Simulation summary

* tetragonal CsKPdH₄ (cesium potassium palladium hydride) (I4̄m2, #119), Ba_{Cs} center, 1/4 substitution: r2SCAN0 (remark: doubtful) total magnetization of the cell 0.250 μ_B, largest local magnetic moment (spin contribution) 0.015 μ_B
* monoclinic Sr₂LuNbO₆ (strontium lutetium niobium oxide) (P2₁/c, #14), neutral V_{Lu} center, supercell of 40 atoms: r2SCAN+D3(BJ)-ATM total magnetization of the cell 3 μ_B, largest local magnetic moment (spin contribution) 0.515 μ_B